With r2SCAN meta-GGA, we obtain for BaPdO3 (space group P63/mmc, hexagonal) (remark: has imaginary modes; without LO-TO splitting) a highest optical phonon frequency at Γ of 598 cm-1.
Calculations on Ba3Mo2O2(PO4)4 (space group P-1) with r2SCAN+U (remark: without LO-TO splitting) yield a highest optical phonon frequency at Γ of 1153 cm-1.